DFT results

We ran MACE-MPA-0 (machine-learned potential) on NbRuCu4 [F-43m, #216] and found that its E_form is 0.0 eV atom⁻¹.
We ran r2SCAN on Ca2ZnNAs [P21/m, #11] and found that its mean distance between the Ca site and its first-shell neighbors is 2.485 Å.
When K2Pb2S3 [C2/m] is calculated with PET-OMAD-S (machine-learned potential), the bulk modulus K is 18 GPa.
We ran SCAN on Al3In3P4As2 [P3m1, #156] and found that its calculated band-gap energy is 1.2 eV.
We ran PBEsol on Nb6Cr [C2/m] (-1% uniaxial strain along [100]) and found that its volume is 17 Å^3/atom.
When Pb3Hg5S6Se2 [P3m1, #156] (cell parameters taken from Cd3Hg5S6Se2) is calculated with PBEsol, the lowest Γ-point phonon frequency excluding acoustic modes (imaginary reported as negative) is -44.62 cm⁻¹.
When NiZrF6 [Fm-3m, #225] ((001) in-plane biaxial strain of +1.5%) is calculated with HSE06 (remark: without LO-TO splitting), the highest optical phonon frequency at Γ is 649 cm⁻¹.
We ran GW (G₀W₀@PBEsol) on 1T-TaS2 ((0001) in-plane biaxial strain of +2.4%) and found that its electronic density of states near the Fermi level (within about 0.2 eV) is 0.567 states/eV per atom and its mean Fermi speed is 4.945 10⁵ m/s.